r2SCAN gives the (001) face of In4SeS5 (space group #74) a γ_surf of 0.2 J/m².

r2SCAN gives α-diplatinum silicide a shear modulus of elasticity of 75.2 GPa and a Young's modulus of elasticity of 203 GPa.

r2SCAN gives the (210) surface of Mn2VGa (space group Fm-3m) a γ_surf of 1.9 J/m².

HSEsol gives MgCdSeS (space group #156) a calculated electronic band gap of 2.4 eV.

HSE06 predicts that Ba3Al2P4 (space group #62) has a calculated electronic band gap of 2.0 eV.

r²SCAN+rVV10 predicts that YSb3Se6 (space group P21/m) has an E_f of -0.7 eV per atom.

r2SCAN predicts that Zr2ZnAs (space group P21/m) has a H2 mass uptake (step 1) of 0.31 %.

r2SCAN gives the (010) face of Ba3HfTa4O15 (space group #7) a γ_surf of 1.3 J/m².